formula; space group; system; functional; magnetic moment [Bohr magnetons per atom]
intermetallic Eu₂Cu₂Cd; P4/mbm; -; PBE+U; 2.9
intermetallic FeMn₃Zn₄; P4/mmm; under biaxial strain of +2% in the (001) plane; PBE+rVV10L; 1.3